Simulation summary

crystal	space group	method	remark	energy of mixing from Rb2PdHg2Cl8 and Rb2PdCd2Cl8 in the C2/m structure [meV/atom]
Rb$_{2}$PdCdHgCl$_{8}$	Cm, No. 8	mBEEF	doubtful: the cell and its end members may not have kept one structure	2.717